Calculated properties

A sheet of PbHgSe₂ (R3m, #160) (2 ML) was studied in DFT-LDA (remark: doubtful), where its electron affinity equals 4.98 eV.

Within GGA-PBEsol, ordered CuIn₀.₅Al₀.₅O₂(101̄0) surface (P3̄m1, #164) (t_film = 13.3 Å) is found to have an electron affinity of 4.48 eV.

A sheet of HfTiN2Cl2 (P21/m) (1 layer) was studied in HSE06 hybrid DFT, where its electron affinity equals 4.79 eV.

ordered Mg₀.₅Zn₀.₅S₀.₅Se₀.₅(112̄0) surface (P3m1, #156) (t_film = 6.0 Å) was studied in r2SCAN meta-GGA, where its electron affinity equals 3.06 eV.

The (111) surface of diamond-cubic Ge (Fd-3m) (16.4 Å film, hydrogen-capped) was studied in GGA-PBE, where its electron affinity equals 3.86 eV.

The (010) surface of BaSnS2 (P21/c) (12.1 Å film) was studied in r2SCAN meta-GGA, where its electron affinity equals 1.72 eV.

Within rSCAN, zinc blende magnesium selenide(110) surface (F4̄3m, #216) (t_film = 6.3 Å) is found to have an electron affinity of 3.10 eV.

ilmenite cadmium metastannate(112̄0) surface (t_film = 11.0 Å) was studied in r2SCAN meta-GGA, where its electron affinity equals 5.50 eV.

Within revPBE+D3(BJ), Mg₃H₂Cl₄(100) surface (I4/mmm, #139) (t_film = 7.3 Å) is found to have an electron affinity of 3.13 eV.

ordered Ga₀.₇₅Al₀.₂₅N(112̄0) surface (P3m1, #156) (t_film = 6.4 Å) was studied in HSE06@PBE, where its electron affinity equals 3.59 eV.

GeSi₂(100) surface (C2/m, #12) (hydrogen-terminated film, 17.5 Å thick) was studied in MS2, where its electron affinity equals 3.69 eV.

Within HSE06@PBE, a sheet of Ge2SSe (Pmc21) (4 layers) (remark: doubtful) is found to have an electron affinity of 3.66 eV.

w-indium mononitride(112̄0) surface (t_film = 5.3 Å) was studied in GGA-PBEsol, where its electron affinity equals 4.87 eV. Experimentally, InN (P63mc) has an electron affinity of 5.8 eV (approximate value).

Within r2SCAN+D3(BJ), a sheet of Zr₂TiSnN₄Cl₄ (Fmm2, #42) (3 ML) (remark: doubtful) is found to have an electron affinity of 5.09 eV.

ordered Si₀.₅Ge₀.₅(0001) surface (R3̄m, #166) (hydrogen-terminated film, 19.4 Å thick) was studied in DFT-LDA, where its electron affinity equals 3.97 eV.

Within PBE+D3, a sheet of 2H-stannic sulfide (4 ML) is found to have an electron affinity of 5.60 eV. In experiments on SnS2 (P-3m1), the electron affinity is 4.2 eV.